Calculated properties

Zn substituting for Ga (next to 1 Fe and 10 Ga) in MnFeGa12 (space group Amm2) (1 in 24) was studied in AM05 (remark: doubtful: the cells may differ in a second way, such as a distortion that only some of them made, so their differences needn't come from the stated change), where its electronic density of states near the Fermi level (within about 0.4 eV) equals 0.346 states/eV per atom.
Within PBEsol, CoRuVSi3 (space group R3m) is found to have an electronic density of states near the Fermi level (within about 0.4 eV) of 0.635 states/eV per atom.
Within HSE06, a neutral lanthanum self-interstitial in Al11FeLa (space group P-1) (supercell of 26 atoms) is found to have an electronic density of states near the Fermi level (within about 0.4 eV) of 0.404 states/eV per atom.
Within r²SCAN+rVV10, Ge substituting for Bi in Zr6RhBi2 (space group P-62m) (1 in 6) is found to have an electronic density of states near the Fermi level (within about 0.4 eV) of 0.796 states/eV per atom.
Within GAM, a zirconium-for-tantalum substitution (site 3 of 4) in WTa (space group P-1) (1 out of 16) is found to have an electronic density of states near the Fermi level (within about 0.4 eV) of 0.777 states/eV per atom.
Within PBEsol, a tungsten-for-zirconium substitution (15-fold site) in AlZr3N (space group Cmcm) (1 out of 18) is found to have an electronic density of states near the Fermi level (within about 0.4 eV) of 0.569 states/eV per atom.
A neutral scandium vacancy in HfSc2N3 (space group P-3m1) (supercell of 24 atoms) was studied in HISS, where its electronic density of states near the Fermi level (within about 0.4 eV) equals 0.092 states/eV per atom.
A neutral tellurium vacancy (next to 3 La, 1 Sc and 2 Y) in ScY2La3Te6 (space group C2/m) (supercell of 36 atoms) was studied in HSE06, where its electronic density of states near the Fermi level (within about 0.4 eV) equals 0.564 states/eV per atom.
Within optB88-vdW, Sn2AgTeSe3 (space group R-3m) is found to have an electronic density of states near the Fermi level (within about 0.4 eV) of 0.424 states/eV per atom.
Within HSE06, a neutral zinc vacancy (site 3 of 3) in Zn3PdSr4 (space group Pmm2) (supercell of 32 atoms) is found to have an electronic density of states near the Fermi level (within about 0.4 eV) of 0.593 states/eV per atom.
Within WC, B20 nickel monosilicide is found to have an electronic density of states near the Fermi level (within about 0.4 eV) of 0.352 states/eV per atom.
Within r²SCAN, GaInPd12W2 (space group I4/mmm) is found to have an electronic density of states near the Fermi level (within about 0.4 eV) of 0.618 states/eV per atom and a mixing enthalpy with respect to P4/mmm WPd6In and P4/mmm WPd6Ga of 4.275 meV atom⁻¹.